Computed values

We ran GGA-PBEsol on the (11-20) surface of Zr3N2 (R3m) (6.4 Å film) and found that its density of states N(E) averaged over approximately EF ± 0.2 eV is 0.875 states/eV per atom.